Simulation summary

| compound | space group | case | theory | remark | density of states within about 0.4 eV of the Fermi level [states/eV per atom] |
|---|---|---|---|---|---|
| HfV3C4 | R-3m | neutral antisite Hf on the vanadium sublattice (site 1 of 2), 32-atom simulation cell | r²SCAN+SOC | - | 0.397 |
| Sc3Rh2In3 | P-62m | Zn replacing In, site fraction 1/9 | HSE06 | - | 0.484 |
| W3Mo2GeSi9 | Fmm2 | neutral antisite Ge on the W sublattice (next to 3 Ge and 7 Si), 45-atom simulation cell | r²SCAN+rVV10 | - | 0.186 |
| TiNbC | R3m | P replacing C (site 2 of 2), site fraction 1/8 | r²SCAN | - | 0.600 |
| Rh5Sn | Cmmm | neutral vacant Sn site, 36-atom simulation cell | BEEF-vdW | - | 1.318 |
| LaPt2Al3 | P6/mmm | neutral Pt-on-Al antisite, 36-atom cell | HSE12 | - | 0.407 |
| HfAuAg | P4/nmm | neutral vacant Hf site, 24-atom simulation cell | r²SCAN | - | 0.492 |
| Zr3MoAl2N2 | P3m1 | - | r²SCAN+SOC | - | 0.416 |
| D022 titanium trialuminide | - | In replacing Ti, site fraction 1/16 | vdW-DF3-opt1 | - | 0.456 |
| LaFeCoB2 | I-4m2 | - | r²SCAN+rVV10 | doubtful: the average over energy may be far from the value at the Fermi level itself, and can even change the other way | 0.553 |
| NbVMo8Si6 | C2 | neutral Si vacancy (next to 8 Mo, 1 Nb and 1 V), 32-atom cell | PBEsol | - | 0.660 |
| AuAg4Al | Cmmm | - | PBEsol | - | 0.293 |
| YRuAl11 | P-1 | neutral vacant Al site (next to 8 Al and 2 Ru), 26-atom simulation cell | PBEsol | - | 0.399 |
| WMo5N3 | P3m1 | neutral antisite Mo on the W sublattice, 36-atom simulation cell | r²SCAN+SOC | - | 0.552 |
| TaPd | P4/nmm | Bi replacing Pd, site fraction 1/16 | PBEsol | - | 0.680 |
| Ti4C2SSe | P-6m2 | F replacing S, site fraction 1/4 | HSE06 | - | 0.292 |